DFT results

ZrSnSe$_4$ (Imm2), 300 K | r2SCAN+rVV10 | κ$_{lat}$ (a axis) 5.3 W/m·K | lattice thermal conductivity κ$_l$ in the b direction 3.1 W/m·K | lattice thermal conductivity along the c axis 0.87 W/m·K
BaCaTi$_2$O$_6$ (Amm2), 300 K | r²SCAN | median mean free path of heat carriers 16 nm | thermal-conductivity-weighted median phonon group velocity 3.4 km s⁻¹ | median lifetime of the phonons responsible for heat conduction 5.2 ps
BaSr$_2$AlO$_4$F (I4/mcm) | r²SCAN | single-axis rms displacement u$_{rms}$ (Ba, 0 K) 0.036 angstrom | single-axis rms displacement u$_{rms}$ (Sr, 0 K) 0.038 angstrom | single-axis rms displacement u$_{rms}$ (Al, 0 K) 0.043 angstrom | single-axis rms displacement u$_{rms}$ (O, 0 K) 0.061 angstrom | single-axis rms displacement u$_{rms}$ (F, 0 K) 0.062 angstrom
ordered Cd$_{0.5}$Zn$_{0.5}$O (Cmc2$_1$) | r²SCAN | total (electronic + ionic) dielectric constant 12.7
DyMoB$_4$ (Pbam), p-type transport | HSE06 | Seebeck coefficient at 900 K and a carrier concentration of 1e+18 cm⁻³ -11 μV K⁻¹ | Seebeck coefficient at 900 K and a carrier concentration of 1e+19 cm⁻³ 117 μV K⁻¹ | Seebeck coefficient at 900 K and a carrier concentration of 1e+20 cm⁻³ 264 μV K⁻¹ | Seebeck coefficient at 900 K and a carrier concentration of 1e+21 cm⁻³ 103 μV K⁻¹
Ba$_2$AlNbO$_6$ (Fm$\bar{3}$m) | r²SCAN | lattice vibrational free energy at 50 K 62 meV atom⁻¹ | lattice vibrational free energy at 100 K 61 meV atom⁻¹ | lattice vibrational free energy at 200 K 52 meV atom⁻¹ | lattice vibrational free energy at 298 K 35 meV atom⁻¹ | lattice vibrational free energy at 600 K -53 meV atom⁻¹ | lattice vibrational free energy at 1000 K -225 meV atom⁻¹
CdIn$_4$P$_4$S (R3m) | r2SCAN and r2SCAN+rVV10 | n$_o$ 2.975 | refractive index for light polarized along the c axis 2.931
YCo2Ge2 (I4/mmm) | r²SCAN | single-axis rms displacement u$_{rms}$ (Y, 0 K) 0.039 angstrom | single-axis rms displacement u$_{rms}$ (Co, 0 K) 0.040 angstrom | single-axis rms displacement u$_{rms}$ (Ge, 0 K) 0.038 angstrom
post-perovskite Fe$_2$O$_3$ (Cmcm) | r2SCAN+U and HSE06 | total (electronic + ionic) dielectric constant 40.7; vs measured: Fe2O3 (hematite, R-3c): static permittivity 25 (mineral)
CuSn(PO$_4$)$_2$ (P2$_1$/m) | r2SCAN and HSE06 | highest LO frequency of the IR-active modes 1253 cm-1
wurtzite-derived ZnTiN$_2$ | r²SCAN | pressure coefficient dω/dp of the highest optical phonon 3.3 cm-1/GPa | γ$_i$ of the highest-frequency mode 0.74 | lowest Grüneisen parameter among modes from 50 cm-1 upward -0.4 | modulus of volume elasticity 170 GPa
SrSn(PO$_4$)$_2$ (C2/c), p-type transport | r2SCAN with spin–orbit coupling | peak thermoelectric power factor per relaxation time at 300 K 8.2 ×10¹⁰ W/(m K² s) | peak thermoelectric power factor per relaxation time at 600 K 18 ×10¹⁰ W/(m K² s) | peak thermoelectric power factor per relaxation time at 900 K 21 ×10¹⁰ W/(m K² s)